Computed values

Compound & Space group & Theory & Formation energy [eV per atom] \\
\hline
cubic ZrFe2Ge & Fm-3m & LDA & -0.49 \\